We ran PBE on Pb2ZrSnO6 (P4/mmm) and found that its calculated lowest direct bandgap is 2.323 eV. When a sheet of ZrTe2 is calculated with LDA, the calculated lowest direct bandgap is 0.505 eV. When Ge3Si (P3m1) (+1.2% biaxial strain in the (0001) plane) is calculated with PBE0, the calculated lowest direct bandgap is 1.105 eV. When BaMgTe2O7 (Ama2) (-3% uniaxial deformation along [100]) is calculated with LAK, the calculated lowest direct bandgap is 3.045 eV. When the strontium titanium oxide SrTiO3 (Amm2) (+0.8% uniaxial deformation along [100]) is calculated with PBE (remark: doubtful: the cell may not be fully relaxed), the calculated lowest direct bandgap is 2.283 eV. When unstrained SrTiO3 (Pm-3m) is measured, the smallest direct gap is 3.74 eV (photoelectrolysis quantum efficiency). When the indium aluminum arsenide InAl5As6 (P3m1) is calculated with HSE06@PBE, the calculated lowest direct bandgap is 1.832 eV. When the gallium sulfide Ga2S3 (Imm2) (at a pressure of 4 GPa) is calculated with LDA, the calculated lowest direct bandgap is 1.565 eV. Experiment gives Ga2S3 (Cc) at ambient pressure a band gap of 3.2 eV. We ran PBE on the lutetium yttrium oxide LuYO3 (P3m1) and found that its calculated lowest direct bandgap is 4.432 eV. When the hafnium tin oxide Hf3SnO8 (P2/m) (at a pressure of 3 GPa) is calculated with PBE0@PBE, the calculated lowest direct bandgap is 5.598 eV. When the scandium indium gallium selenide ScInGa2Se6 (R3) is calculated with SCAN, the calculated lowest direct bandgap is 0.995 eV. When the gallium aluminum phosphide Ga5AlP6 (P3m1) is calculated with GLLB-SC, the calculated lowest direct bandgap is 2.651 eV. We ran optB88-vdW on Cs2GeCl3I3 (R3m) and found that its calculated lowest direct bandgap is 0.196 eV.